| crystal | case | method | remark | result |
|---|---|---|---|---|
| single Ta atom on freestanding monolayer 1H-WSe₂ with an O_Se substitutional defect in the upper face | - | rev-vdW-DF2 on r2SCAN+rVV10 geometries | the same calculation in r2SCAN+rVV10 missed its lab check; the highest hop lies on one face, not in the crossing | energy relative to the free atom (at the transition state for passing through) -1.19 eV; energy relative to an adatom on the pristine sheet (at the transition state for passing through) 0.63 eV |
| the first transition state in the aqueous cleavage of the Si-Ge bond of Si(GeH3)F2-GeH3 (a cluster model of SiGe) by water | 3 further explicit waters, in pure water, associative path; at this point: Si-O forms and 2 H transfers | ωB97M-V/SMD//B3LYP-D4 | - | Si-Ge Wiberg bond order (bond to the leaving group) 0.89; intrinsic atomic orbital charge on the central Si 1.27 e; intrinsic atomic orbital charge on the leaving Ge 0.13 e; Si-O Wiberg bond order (forming bond) 0.49 |